Computed values

crystal, space group, case, theory, lowest optical phonon at the zone centre (negative if imaginary) [cm⁻¹]
Rb4HCl2Br, P2/m, uniaxial strain ∥ [100]: -1%, hybrid DFT (HSE06), 36.02